- CsBiV2O7 [Pmc2_1, no. 26]: PBE+U largest spin moment on one atom 0.000 μB